Calculated properties

* cubic NiAl(111)/InSe(0001) [P6₃/mmc] interface: r2SCAN+rVV10 (remark: this method failed a lab check: work of separation) work of separation 1.25 J/m^2
* cubic NaBr(100)/tetragonal La₂O₂Te(103) interface, lattice match 2: r2SCAN+rVV10 work of separation 0.520 J/m^2, shortest interatomic distance across the interface 2.35 Å, potential step due to the interface dipole -0.172 eV
* Mn₂Co₃Si (manganese cobalt silicide) [Cmmm, No. 65]: DFT (r2SCAN) volume per atom 11 Å³/atom
* Pm-3m RuAl(110) on P63/mmc V2AlC(10-10): r2SCAN+rVV10 work of separation 2.93 J/m^2, shortest interatomic distance across the interface 2.59 Å, ΔΦ (RuAl relative to V₂AlC) 0.461 eV
* I41/amd Sn(110) on P6/mmm YGa2(10-11), fit 2: r2SCAN+rVV10 work of separation 1.50 J/m^2, shortest interatomic distance across the interface 2.64 Å, ΔΦ (Sn relative to YGa₂) 0.413 eV
* body-centered cubic Na(110)/rhombohedral Ag₃AsSe₃(112̄0) interface: r2SCAN+rVV10 shortest interatomic distance across the interface 2.81 Å, potential step due to the interface dipole -1.10 eV
* GaN/AlGaN (Al fraction 0.5625) heterostructure (substrate: ZnO(0001)): HSE06 with spin–orbit coupling (remark: this method failed a lab check: barrier for holes) barrier height for holes going from GaN to Al₀.₅₆₂₅Ga₀.₄₃₇₅N 0.274 eV
* SiO₂ with a Ni₃Lu metal gate: DFT (r2SCAN) (remark: a learned potential made the glass) effective metal work function 4.06 eV, electrode work function (WF) after interface cleavage 3.29 eV, unrelaxed work of separation 2.05 J/m^2
* face-centered cubic Au(110) on an orthorhombic SrN₆(011) substrate: r2SCAN+rVV10 with HSE06 band edges (remark: this method failed a lab check: a barrier's change between two metals on one substrate) Schottky barrier height for electrons 1.99 eV, Schottky barrier height for holes 2.93 eV
* CaBe2As2 [P-3m1]: DFT (r2SCAN) compression modulus 75 GPa
* hexagonal Dy(101̄0)/monoclinic La₂Si₂O₇(001) interface: r2SCAN+rVV10 (remark: this method failed a lab check: work of separation) work of separation 1.57 J/m^2
* cubic BP(100) grown on bixbyite Lu₂O₃(100): r2SCAN+rVV10 with HSE06 band edges barrier height for holes going from BP to Lu₂O₃ 3.45 eV, barrier height for electrons going from Lu₂O₃ to BP -0.315 eV
* face-centered cubic Al(100)/orthorhombic LaInO₃(100) interface: r2SCAN+rVV10 shortest interatomic distance across the interface 1.88 Å, potential step due to the interface dipole 1.56 eV
* cubic Sc₃InN(100)/cubic BAs(110) interface: r2SCAN+rVV10 (remark: this method failed a lab check: work of separation) work of separation 2.15 J/m^2
* cubic Cu₃NbSe₄(100) grown on tetragonal SnO(001): r2SCAN+rVV10 with HSE06 band edges barrier height for holes going from Cu₃NbSe₄ to SnO -0.883 eV, barrier height for electrons going from SnO to Cu₃NbSe₄ 1.02 eV
* ZrO₂ with an Ag₃Hf metal gate: r2SCAN with HSE06 band edges (remark: a learned potential made the glass; doubtful) Schottky barrier height for holes 4.12 eV